{"compound": "PtPdGeSi", "space_group": "Pmn21", "system": "+1% uniaxial strain along [001]", "method": "DFT (PBEsol)", "longest distance from Pd to its first shell of neighbours [Å]": 3.062, "mean transverse strain [%]": -0.359}
{"compound": "SrCaMn2Bi4", "space_group": "P4mm", "method": "DFT (PBE)", "remark": "not the ground state", "formation energy [eV per atom]": -0.25}
{"compound": "BiGaSeTe₂", "system": "2D form", "method": "r2SCAN meta-GGA", "electron affinity [eV]": 4.36}
{"compound": "hafnium niobium oxide (HfNbO₄)", "space_group": "P4̄m2", "method": "DFT (PBEsol)", "lattice constant a [Å]": 3.542, "lattice constant c [Å]": 5.038, "density [g/cm³]": 8.809, "mean distance to the nearest neighbour [Å]": 2.048, "shortest distance from O to its first shell of neighbours [Å]": 2.038, "longest distance from O to its first shell of neighbours [Å]": 2.559}